DFT results

Ti substituting on the Co sublattice at the symmetric Σ9 (221)[11̄0] tilt grain boundary in C1 (fluorite) CoSi₂, most stable site, one solute atom per 1.27 nm² / DFT (r2SCAN) / smallest Ti-Si spacing around the Ti solute 2.52 Å / smallest Ti-Co spacing around the Ti solute 2.68 Å / Bader charge of the titanium solute 1.34 e / atomic volume of the Ti solute (Voronoi) 13.1 Å^3